{"compound": "amorphous SiO2 with 4.1 F per nm²", "system": "ligand transfer F* + AlH(CH3)2 → H* + AlF(CH3)2, which hands H to a top Si atom (originally bonded to 3 O and 1 F), 1.45 nm² cell", "method": "rev-vdW-DF2//r2SCAN+rVV10", "remark": "not checked against measurements; one patch of a glass that a learned potential made; the surface is metastable, as it has a lower form", "ΔE_ads before reaction (negative if bound) [eV]": -0.57, "ΔEr from isolated reactants to desorbed products [eV]": -0.57, "energy of the adsorbed products relative to the separated reactants, before desorption [eV]": -0.73, "desorption energy of the product molecule [eV]": 0.16}
{"compound": "Ge(111) with every top Ge atom bearing a single H", "system": "etch step (*Ge)3GeI + I2(g) → (*Ge)2GeI2 + *GeI (I2 breaking the Ge-Ge back bond), 1.25 nm^2 surface supercell", "method": "r2SCAN+rVV10", "remark": "not checked against measurements", "ΔE_ads before reaction (negative if bound) [eV]": -0.43}
{"compound": "amorphous Si3N4 with 4.3 F and 4.3 NH per nm²", "system": "etch step (*N)2(*NH)SiF + H2O(g) → (*N)(*NH)SiF(OH) + *NH (H2O breaking the Si-N back bond (to *N)), at the Si that starts bonded to F at 1.59, N at 1.69, N at 1.80 and N at 1.84 Å, whose 1.84 Å bond breaks, 1.16 nm² cell", "method": "HSE06-D3(BJ)//r2SCAN+rVV10", "remark": "not checked against measurements; one patch of a glass that a learned potential made; one site of one small amorphous model; the surface is metastable, as it has a lower form", "ΔE_ads prior to reaction (< 0 when bound) [eV]": -0.61}
{"compound": "2×1-reconstructed diamond(001) surface, otherwise fully H-terminated", "system": "reaction H(g) + NH2* → NH* + H2(g) (abstraction by a radical) at a surface C atom, with an H-terminated C neighbour, 1.01 nm² supercell", "method": "ωB97M-V//r2SCAN+rVV10", "remark": "not checked against measurements", "adsorption energy of the reactant before it reacts (negative values mean binding) [eV]": 0.05, "reaction energy after desorption of the gaseous product, relative to the separated reactants [eV]": -0.15, "E(adsorbed products) − E(separated reactants), before desorption [eV]": -0.22, "desorption energy E_des (gaseous product) [eV]": 0.07}